Computed values

At the r2SCAN-D4//ωB97X-D3(BJ) level, the gas-phase protolysis Mo(CH2CHCH2)Cp(CO)2 + HI → MoCpI(CO)2 + CH3CHCH2 (remark: the same calculation in ωB97M-V missed its lab check on activation energies; DFT didn't confirm the whole path; part of the path wasn't followed, so the barrier may be higher) shows an enthalpy change from the separated reactants to the singlet activated complex at 298 K of 41.5 kJ/mol.
According to PW6B95-D3(BJ)//ωB97X-D3(BJ), vapor-phase BCl₃ addition to MoOCl₄ producing Mo(BCl₂O)Cl₅ (remark: not checked against measurements) has an enthalpy of the singlet transition state for step 1 of 2 relative to the separated reactants at 298 K of 47.8 kJ/mol.
According to PBE0-D3(BJ)//ωB97X-D3(BJ), the gas-phase reaction Al(CH3CH(CH3)O)(CH3)2 + HOSiH2OSiH2OH → Al(OSiH2OSiH2OH)(CH3CH(CH3)O)(CH3) + CH4 (path: direct proton transfer from the second OH; second reactant: a molecular model of a pair of neighbouring silanols; surface modeled: silica) (remark: not checked against measurements) has an enthalpy of the singlet transition state for step 1 of 2 relative to the separated reactants at 298 K of -61.0 kJ/mol.
At the r2SCAN-D4//ωB97X-D3(BJ) level, the gas-phase oxygen atom transfer (OAT) reaction of WO₃ with CO forming WO₂ and CO₂ (remark: the same calculation in ωB97M-V missed its lab check on activation energies; DFT didn't confirm the whole path) shows an enthalpy of the singlet transition state for step 1 of 2 relative to the separated reactants at 298 K of -87.2 kJ/mol.
According to r2SCAN-D4//ωB97X-D3(BJ), the gas-phase ligand exchange Ir(acac)(CO)2 + SiH(CH3)3 → IrH(CO)2 + Si(CH3)3(OC(CH3)(CHC(CH3)(O))) (acac: acetylacetonate) (remark: not checked against measurements) has an enthalpy of the singlet transition state for step 2 of 2 relative to the separated reactants at 298 K of 97.9 kJ/mol.
According to ωB97M-V//ωB97X-D3(BJ), the gas-phase oxygen transfer PtCl2(CO) + N2O → PtOCl2(CO) + N2 (remark: this method missed its lab check on activation energies; strong spin-orbit coupling is left out) has a TS enthalpy at 298 K vs. separated reactants (triplet path, step 1 of 2) of 198.7 kJ/mol.
According to r2SCAN-D4//ωB97X-D3(BJ), the protolytic elimination of HCl from TaCl₅ + N₂H₄ to form Ta(NH₂NH)Cl₄ in the gas phase (remark: the same calculation in ωB97M-V missed its lab check on activation energies) has an enthalpy of the singlet transition state for step 2 of 2 relative to the separated reactants at 298 K of -42.4 kJ/mol.
According to PW6B95-D3(BJ)//ωB97X-D3(BJ), the gas-phase silylation Rh(acac)(cod) + SiH4 → Rh(SiH3)(cod) + Hacac (Hacac: acetylacetone (enol), acac: acetylacetonate, cod: 1,5-cyclooctadiene) (remark: not checked against measurements) has an enthalpy of the singlet transition state for step 2 of 2 relative to the separated reactants at 298 K of 104.6 kJ/mol.
At the r2SCAN-D4//ωB97X-D3(BJ) level, the gas-phase reaction Hf(CH3O)3Cp + Si(NH2)4 → Hf(CH3O)2(NH2)Cp + Si(NH2)3(OCH3) (second reactant: a molecular model of an amino group; surface modeled: silicon nitride) (remark: not checked against measurements; another of the model's groups binds in the highest saddle, which may lie too low) shows an enthalpy of the singlet transition state for step 1 of 2 relative to the separated reactants at 298 K of -48.7 kJ/mol.
At the ωB97M-V//ωB97X-D3(BJ) level, TiI₄ + TiCl₄ → TiClI₃ + TiCl₃I (gas-phase ligand exchange) (remark: not checked against measurements) shows an enthalpy of the singlet transition state for step 1 of 2 relative to the separated reactants at 298 K of 17.0 kJ/mol.
At the ωB97M-V//ωB97X-D3(BJ) level, the gas-phase ligand exchange Rh(C2H4)2(acac) + AlH3 → RhH(C2H4)2 + AlH2(acac) (acac: acetylacetonate) (remark: not checked against measurements) shows an enthalpy of the singlet transition state for step 2 of 2 relative to the separated reactants at 298 K of -154.9 kJ/mol.
According to PW6B95-D3(BJ)//ωB97X-D3(BJ), BF₃ + BCl₃ → BClF₂ + BCl₂F (gas-phase ligand exchange) (remark: not checked against measurements) has an enthalpy of the singlet transition state for step 2 of 2 relative to the separated reactants at 298 K of 60.6 kJ/mol.
According to PW6B95-D3(BJ)//ωB97X-D3(BJ), the vapor-phase oxidative addition (OA) step Ru(CO)₃ + CH₃CH₂I → Ru(C₂H₅)I(CO)₃ (remark: the same calculation in ωB97M-V missed its lab check on activation energies; a lower saddle may exist; part of the path wasn't followed, so the barrier may be higher; backside and radical paths weren't searched) has an enthalpy change from the separated reactants to the singlet activated complex at 298 K of -67.6 kJ/mol.
At the ωB97M-V//ωB97X-D3(BJ) level, the gas-phase reaction Hf(MeCp)2(CH3)2 + HOSiH2OSiH2OH → Hf(OSiH2OSiH2OH)(MeCp)(CH3)2 + MeCpH (path: direct proton transfer from the second OH; second reactant: a molecular model of a pair of neighbouring silanols; surface modeled: silica; MeCpH: 1-methylcyclopentadiene) (remark: not checked against measurements; part of the path wasn't followed, so the barrier may be higher) shows an enthalpy of the singlet transition state for step 1 of 2 relative to the separated reactants at 298 K of 71.4 kJ/mol.
According to PBE0-D3(BJ)//ωB97X-D3(BJ), RhCl(CO)₂ + BH₃ → RhH(CO)₂ + BH₂Cl (gas-phase ligand exchange) (remark: not checked against measurements) has an enthalpy of the singlet transition state for step 2 of 2 relative to the separated reactants at 298 K of -139.4 kJ/mol.
According to ωB97M-V//ωB97X-D3(BJ), the gas-phase oxygen transfer CoCp(CO) + N2O → CoOCp(CO) + N2 (remark: this method missed its lab check on activation energies; part of the path wasn't followed, so the barrier may be higher) has a TS enthalpy at 298 K vs. separated reactants (triplet path, step 2 of 2) of 37.7 kJ/mol.